binary-encounter-Bethe (BEB) theory on G0W0 levels//ωB97X-D3(BJ) predicts that gaseous RuOI (name: iodooxoruthenium) (remark: not checked against measurements; a ground state's spin is unsure) has an electron-impact total ionization cross section (TICS) at 10 eV of 0.239 Å², an electron-impact total ionization cross section (TICS) at 12 eV of 1.33 Å², an electron-impact total ionization cross section (TICS) at 15 eV of 3.31 Å², an electron-impact total ionization cross section (TICS) at 20 eV of 6.21 Å², an electron-impact total ionization cross section (TICS) at 30 eV of 9.76 Å² and an electron-impact total ionization cross section (TICS) at 50 eV of 12.2 Å².
binary-encounter-Bethe (BEB) theory on G0W0 levels//ωB97X-D3(BJ) predicts that gaseous Cu(OtBu) (name: (tert-butoxo)copper) (remark: not checked against measurements) has an electron-impact total ionization cross section (TICS) at 10 eV of 0.255 Å², an electron-impact total ionization cross section (TICS) at 12 eV of 0.822 Å², an electron-impact total ionization cross section (TICS) at 15 eV of 2.52 Å², an electron-impact total ionization cross section (TICS) at 20 eV of 6.15 Å², an electron-impact total ionization cross section (TICS) at 30 eV of 11.4 Å² and an electron-impact total ionization cross section (TICS) at 50 eV of 16.1 Å².
binary-encounter-Bethe (BEB) theory on Hartree-Fock orbitals with an ωB97M-V threshold gives gaseous IrCl2Br2 (name: dibromodichloroiridium) (remark: not checked against measurements; its ionization threshold is unsure; a ground state's spin is unsure) an electron-impact total ionization cross section (TICS) at 10 eV of 0.0744 Å², an electron-impact total ionization cross section (TICS) at 12 eV of 0.447 Å² and an electron-impact total ionization cross section (TICS) at 15 eV of 2.47 Å².
binary-encounter-Bethe (BEB) theory on G0W0 levels//ωB97X-D3(BJ) predicts that gaseous SeHI (name: hydridoiodoselenium) (remark: not checked against measurements) has an electron-impact total ionization cross section (TICS) at 10 eV of 0.267 Å², an electron-impact total ionization cross section (TICS) at 12 eV of 1.27 Å², an electron-impact total ionization cross section (TICS) at 15 eV of 3.25 Å², an electron-impact total ionization cross section (TICS) at 20 eV of 5.93 Å², an electron-impact total ionization cross section (TICS) at 30 eV of 8.96 Å² and an electron-impact total ionization cross section (TICS) at 50 eV of 10.5 Å².